Simulation summary

We ran PBEsol on trigonal Zn4Mg4S5Se3 in P3m1, No. 156 (remark: without LO-TO splitting) and found that its highest zone-center phonon frequency is 394 cm-1.
When monoclinic ZnCa3O4 in Pm, No. 6 is calculated with PBEsol (remark: without LO-TO splitting), the highest zone-center phonon frequency is 510 cm-1.
When MgPt2In in Cmcm is calculated with SevenNet-0 (machine-learned potential) (remark: without LO-TO splitting), the highest zone-center phonon frequency is 265 cm-1.
We ran HSEsol on orthorhombic Ga2RhMg3 in Immm, No. 71 (remark: doubtful: it relaxed to a cell whose proportions differ from the given one's by over 8%; without LO-TO splitting) and found that its highest zone-center phonon frequency is 299 cm-1.
When trigonal PbK2Cl6 in P-3m1, No. 164 is calculated with PET-OMat-S (machine-learned potential) (remark: without LO-TO splitting), the highest zone-center phonon frequency is 252 cm-1.
We ran HSE06 on orthorhombic Ta2ZrC in Cmmm, No. 65 (-1% biaxial strain in the (001) plane) (remark: without LO-TO splitting) and found that its highest zone-center phonon frequency is 761 cm-1.
We ran MACE-MPA-0 (machine-learned potential) on trigonal Al3CuPt2 in P-3m1, No. 164 (remark: without LO-TO splitting) and found that its highest zone-center phonon frequency is 279 cm-1.
We ran PBEsol on tetragonal PtRu2Hf3 in P4/mmm, No. 123 (on the lattice of Hf3Ru2Ni) (remark: without LO-TO splitting) and found that its highest zone-center phonon frequency is 208 cm-1.
We ran r2SCAN on InAlN2 in R3m (-0.8% biaxial strain in the (10-10) plane) (remark: without LO-TO splitting) and found that its highest zone-center phonon frequency is 750 cm-1.
We ran PBEsol on RuWCN in Pmn21 (remark: without LO-TO splitting) and found that its highest zone-center phonon frequency is 710 cm-1.
We ran BEEF-vdW on tetragonal WAg2Te4 in I-42m, No. 121 (remark: without LO-TO splitting) and found that its highest zone-center phonon frequency is 218 cm-1.
When orthorhombic NiW in Pmma, No. 51 is calculated with HSE06 (remark: without LO-TO splitting), the highest zone-center phonon frequency is 251 cm-1.
We ran PBEsol on Cu4SiGeTe6 in Cm (remark: without LO-TO splitting) and found that its highest zone-center phonon frequency is 338 cm-1.
We ran HSE06 on InAlSb2 in R3m (+1.6% uniaxial strain along [11-20], other dimensions held) (remark: without LO-TO splitting) and found that its highest zone-center phonon frequency is 319 cm-1.
We ran HSEsol on Pt2Al3 in I4/mmm (remark: without LO-TO splitting) and found that its highest zone-center phonon frequency is 428 cm-1.
We ran SevenNet-l3i5 (machine-learned potential) on trigonal Mn2CaP2 in P-3m1, No. 164 (+0.75% uniaxial strain along [0001]) (remark: without LO-TO splitting) and found that its highest zone-center phonon frequency is 355 cm-1.
When tetragonal InFrO2 in I-42d, No. 122 (+1% uniaxial strain along [100]) is calculated with r2SCAN (remark: without LO-TO splitting), the highest zone-center phonon frequency is 685 cm-1.
When hexagonal YHAt2 in P63/mmc, No. 194 is calculated with PET-MAD-S 1.6+D3(BJ) (machine-learned potential) (remark: without LO-TO splitting), the highest zone-center phonon frequency is 872 cm-1.
We ran r2SCAN on tetragonal Na2K2OSe in P4mm, No. 99 (+1.6% biaxial strain in the (100) plane) (remark: without LO-TO splitting) and found that its highest zone-center phonon frequency is 256 cm-1.
We ran PBEsol on Mo2IrRh in Pmm2 (remark: without LO-TO splitting) and found that its highest zone-center phonon frequency is 228 cm-1.
When rhombohedral Al2Ga3P4As in R3m, No. 160 is calculated with GFN1-xTB (tight binding) (remark: without LO-TO splitting), the highest zone-center phonon frequency is 419 cm-1.
We ran rev-vdW-DF2 on cubic CTe2 in Pa-3, No. 205 (at 6 GPa) (remark: doubtful: the differences between the cells may be largely numerical noise or rounding; without LO-TO splitting) and found that its highest zone-center phonon frequency is 1077 cm-1.
We ran rVV10 on trigonal Zr3SSeTe4 in P3m1, No. 156 (+2% biaxial strain in the (0001) plane) (remark: without LO-TO splitting) and found that its highest zone-center phonon frequency is 256 cm-1.
When tetragonal Mo2Si in I4/mcm, No. 140 is calculated with HSE06 (remark: without LO-TO splitting), the highest zone-center phonon frequency is 475 cm-1.
We ran PBEsol on MgInAlSe4 in I-4 (+1.5% biaxial strain in the (110) plane) (remark: without LO-TO splitting) and found that its highest zone-center phonon frequency is 358 cm-1.
We ran r2SCAN on tetragonal CdAu2GeTe4 in I-42m, No. 121 (on the lattice of Au2CdSiTe4) (remark: without LO-TO splitting) and found that its highest zone-center phonon frequency is 216 cm-1.
We ran HSE06 on InAl3P3Sb in P3m1 (remark: without LO-TO splitting) and found that its highest zone-center phonon frequency is 455 cm-1.
When rhombohedral Pb3SiO6 in R-3, No. 148 is calculated with PBEsol (remark: without LO-TO splitting), the highest zone-center phonon frequency is 670 cm-1.
We ran r2SCAN on monoclinic In3AlP3As in Pm, No. 6 (remark: without LO-TO splitting) and found that its highest zone-center phonon frequency is 403 cm-1.
We ran MACE-MPA-0 (machine-learned potential) on orthorhombic Al3PtNi2 in Cmmm, No. 65 (remark: without LO-TO splitting) and found that its highest zone-center phonon frequency is 337 cm-1.
When monoclinic Sn3In7 in C2/m, No. 12 is calculated with r2SCAN (remark: without LO-TO splitting), the highest zone-center phonon frequency is 108 cm-1.
We ran r2SCAN on trigonal Sc2YLi3S3Te3 in P31m, No. 157 (remark: without LO-TO splitting) and found that its highest zone-center phonon frequency is 387 cm-1.